Computed values

formula & space group & case & functional & remark & result \\
\hline
C1 Hf2 N2 Zr1 & C2/m, No. 12 & C2/m order & PET-OMat-S (machine-learned potential) & - & V/N 12.1 Å3/atom \\
hexagonal close-packed elemental ruthenium & - & - & MS2 & - & density of electronic states g(E) within roughly 0.2 eV on either side of the Fermi level 0.780 states/eV per atom; average v_F 6.618 10⁵ m/s \\
HfGe2Si3N8 & Pm & - & MACE-MPA-0 (machine-learned potential) & - & enthalpy of formation -0.77 eV per atom \\
Mg2HgTe3 & Imm2 & - & r²SCAN+rVV10 & - & computed bandgap energy 1.52 eV \\
Ca1 Cd1 F1 P1 & P4/nmm, No. 129 & - & rVV10 & - & enthalpy of formation -1.81 eV per atom \\
Cr1 Mo2 N4 Nb1 & P-6m2, No. 187 & - & DFT (PBEsol) & - & V/N 9.5 Å3/atom \\
Al2 In1 N4 Sc1 & Pm, No. 6 & - & GW (G₀W₀@PBE) & - & computed bandgap energy 3.35 eV \\
Y2AlGaO6 & R3 & - & MACE-MPA-0 (machine-learned potential) & without LO-TO splitting & highest phonon wavenumber at q = 0 (without LO–TO splitting) 638 cm^-1 \\
half-Heusler MnPdSb & F-43m, No. 216 & - & DFT (PBEsol) & - & computed bandgap energy 0.00 eV \\
rutile-type vanadium difluoride & - & -0.5% biaxial strain in the (001) plane & mBJ & - & CBM effective mass 1.77 m₀ \\
Al1 Ga2 Lu1 O6 & R3, No. 146 & - & SevenNet-0 (machine-learned potential) & without LO-TO splitting & highest phonon wavenumber at q = 0 (without LO–TO splitting) 661 cm^-1 \\
Cu1 O2 Zn1 & P21/m, No. 11 & - & rVV10 & - & enthalpy of formation -1.02 eV per atom \\